(-111) facet of monoclinic HfO2 bearing 2.3 terminal and 2.3 bridging hydroxyl (OH) groups per square nanometer, reaction MoF6 → MoF5* + F*, cell footprint 1.31 nm², gas pressure set to 10 Pa by transition-state theory on rev-vdW-DF2//r2SCAN+rVV10 (remark: this method missed its lab check on sticking probabilities; a higher saddle may lie on the way; an unconfirmed saddle; from a constrained structure, not a true saddle; includes a rearrangement of the surface; other bonds change too; the adsorbed and transition states count from slightly different forms of the surface; the adsorbed molecule has a nearly broken bond; the product can fall back, so it assumes a further step that takes 1 s) -> log10 of the net rate per site in s⁻¹, ignoring competing reactions (150 °C) 0.0, log10 of the net rate per site in s⁻¹, ignoring competing reactions (250 °C) 0.5, log10 of the net rate per site in s⁻¹, ignoring competing reactions (350 °C) 0.7, log10 of the net rate per site in s⁻¹, ignoring competing reactions (450 °C) -0.3
amorphous SiO2 with 4.1 OH/nm², reaction O-H* + MoCl5 → O-MoCl4* + HCl at a full inhibitor layer of benzoic acid (bound by PhCOOH + OH* → C7H5O2* + H2O; 3.4 per nm²), cell footprint 1.45 nm², gas pressure set to 10 Pa by transition-state theory on HSE06-D3(BJ)//r2SCAN+rVV10 (remark: not checked against measurements; a higher saddle may lie on the way; one patch of a glass that a learned potential made; the slab has a lower form; with estimated vibrations) -> log10 of the rate constant of the reaction from the adsorbed state in s⁻¹ (400 °C) -11.8
pristine (100) surface of TiN, reaction [C4H9S]* + MoO2(acac)2 → acac* + [C4H9S]MoO2(acac) (MoO2(acac)2 = bis(acetylacetonato)dioxomolybdenum) at a full inhibitor layer of butanethiol (bound by BuSH → C4H9S* + ½ H2; 5.6 per nm²), less one molecule per cell,, cell footprint 1.78 nm², gas pressure set to 10 Pa by transition-state theory on optB88-vdW//r2SCAN+rVV10 (remark: not checked against measurements; a higher saddle may lie on the way; a structure isn't fully relaxed; from a constrained structure, not a true saddle; its electronic state is in doubt; the reference layer relaxed to a lower form; with estimated vibrations) -> Arrhenius activation energy of the reaction from the adsorbed state (250 °C) 3.25 eV, log10 of the rate constant of the reaction from the adsorbed state in s⁻¹ (250 °C) -20.9
bare W(110), reaction Hf(NMe2)4 → C8H23HfN4* + H* (by C-H scission; Hf(NMe2)4 = tetrakis(dimethylamido)hafnium) at a full inhibitor layer of phenol (bound by phenol → C6H5O* + ½ H2; 2.7 per nm²), 1.48 nm² cell, gas at 10 Pa by transition-state theory on rev-vdW-DF2//r2SCAN+rVV10 (remark: not checked against measurements; a product has no bond to the surface, and might desorb; with estimated vibrations) -> log10 of the reverse rate constant in s⁻¹ (250 °C) 11.1
clean Ru(0001), tetrakis(dimethylamido)hafnium adsorbed on a full inhibitor layer of p-toluidine (bound by toluidine → C7H8N* + ½ H2; 1.9 per nm²), lateral cell area: 1.57 nm² by transition-state theory on r2SCAN+rVV10 (remark: not checked against measurements; with estimated vibrations) -> Arrhenius activation energy of molecular desorption (250 °C) 0.76 eV, log10 of the prefactor of molecular desorption in s⁻¹ (250 °C) 19.1, log10 of the rate constant of molecular desorption in s⁻¹ (150 °C) 10.0, log10 of the rate constant of molecular desorption in s⁻¹ (250 °C) 11.8, log10 of the rate constant of molecular desorption in s⁻¹ (350 °C) 12.9
bare Cu(100), reaction Ru(EtCp)2 → Ru(EtCp)* + EtCp* (Ru(EtCp)2 = bis(ethylcyclopentadienyl)ruthenium), 1.01 nm² cell, gas at 10 Pa by transition-state theory on optB88-vdW//r2SCAN+rVV10 (remark: r2SCAN+rVV10 missed its lab check on sticking probabilities; crowded by its periodic images; with estimated vibrations) -> log10 of the rate constant of the reaction from the adsorbed state in s⁻¹ (250 °C) -5.0